Calculated properties

According to RPBE//r2SCAN+rVV10, the reaction I(g) → I(surface) on initially bare Rh(100), after adsorbing 7.0 I per nm² (1.15 nm² cell) (remark: r2SCAN+rVV10 missed its lab check; r2SCAN+rVV10's magnetism here may be an artefact) has an average ΔE of reaction over the coverage range from zero to the present coverage of -2.33 eV.